{"formula": "NaBa2LaF8", "sg": "I-4m2", "xc": "r²SCAN shifted to the HSE06 gap", "long-wavelength refractive index": 1.49, "optical dielectric constant": 2.22, "optical constant n at 589 nm": 1.50, "birefringence in the long-wavelength limit": 0.002, "birefringence (λ = 589 nm)": 0.003, "Abbe no.": 89}
{"formula": "NaNpO₅P", "sg": "No. 15", "xc": "r²SCAN shifted to the HSE06 gap", "long-wavelength refractive index": 1.74, "optical dielectric constant": 3.04, "optical constant n at 589 nm": 1.78, "birefringence in the long-wavelength limit": 0.210, "birefringence (λ = 589 nm)": 0.253, "Abbe no.": 26}
{"formula": "PaCdLiS₄", "sg": "No. 74", "xc": "r²SCAN shifted to the HSE06 gap", "long-wavelength refractive index": 2.39, "optical dielectric constant": 5.72, "optical constant n at 589 nm": 2.58, "birefringence in the long-wavelength limit": 0.173, "birefringence (λ = 589 nm)": 0.234, "direct absorption onset at α = 1 μm⁻¹ [eV]": 2.72}
{"formula": "PaCsH₂Br₈", "sg": "No. 2", "xc": "r²SCAN+rVV10 shifted to the HSE06 gap", "long-wavelength refractive index": 1.86, "optical dielectric constant": 3.45, "optical constant n at 589 nm": 1.92, "birefringence in the long-wavelength limit": 0.077, "birefringence (λ = 589 nm)": 0.082, "Abbe no.": 18}
{"formula": "SnCdCl₄", "sg": "No. 10", "xc": "r²SCAN+rVV10 shifted to the HSE06 gap", "long-wavelength refractive index": 2.01, "optical dielectric constant": 4.05, "optical constant n at 589 nm": 2.08, "birefringence in the long-wavelength limit": 0.106, "birefringence (λ = 589 nm)": 0.112, "Abbe no.": 20}
{"formula": "W₂CuYBa₄O₁₂", "sg": "No. 123", "xc": "r²SCAN shifted to the HSE06 gap", "long-wavelength refractive index": 2.19, "optical dielectric constant": 4.78, "optical constant n at 589 nm": 2.32, "birefringence in the long-wavelength limit": 0.006, "birefringence (λ = 589 nm)": 0.017, "direct absorption onset at α = 1 μm⁻¹ [eV]": 2.42}
{"formula": "SrCaB5O9Cl·H2O", "sg": "P1", "xc": "r²SCAN shifted to the HSE06 gap", "long-wavelength refractive index": 1.65, "optical dielectric constant": 2.71, "optical constant n at 589 nm": 1.66, "birefringence in the long-wavelength limit": 0.035, "birefringence (λ = 589 nm)": 0.035, "Abbe no.": 75}
{"formula": "SmLa₂Na₃S₆", "sg": "No. 12", "xc": "r²SCAN+rVV10 shifted to the HSE06 gap", "long-wavelength refractive index": 2.23, "optical dielectric constant": 4.98, "optical constant n at 589 nm": 2.35, "birefringence in the long-wavelength limit": 0.119, "birefringence (λ = 589 nm)": 0.142, "Abbe no.": 14}